PBEsol+DMFT predicts that triclinic CuZn2P2O8 (space group P-1) has a max. long-lived d moment (PM state) of 0.872 μ_B and a largest instantaneous d-shell magnetic moment of 0.942 μ_B.
SevenNet-l3i5 (machine-learned potential) gives tetragonal TiMnSb (space group P4/nmm) an atomic volume of 18.2 Å³ per atom.
r2SCAN+SOC predicts that tetragonal Zr4CuIn3 (space group P4/mmm) (in the Zr4AuIn3 lattice) has an average DOS within approximately ±0.2 eV of the Fermi level of 0.575 states/eV per atom.
BEEF-vdW gives VMoPd10 (space group C2/m) an average DOS within approximately ±0.4 eV of the Fermi level of 1.073 states/eV per atom, a spin polarization near the Fermi level of 16.85 % and a largest atomic spin magnetic moment of 1.362 μ_B.
DFT-HSE06 predicts that hexagonal CsZnP (space group P-6m2) has a calculated VBM–CBM gap of 1.45 eV.
DFT (LDA) gives Ca3Ga2O6 (space group I4/mmm) a hole eff. mass (directional harmonic avg.) of 1.020 m_e.
DFT-r2SCAN gives PtNi2In4 (space group R-3m) a calculated VBM–CBM gap of 0.00 eV.
r2SCAN+D3(BJ) gives monoclinic Al3B3N5P (space group Cm) a calculated VBM–CBM gap of 1.47 eV.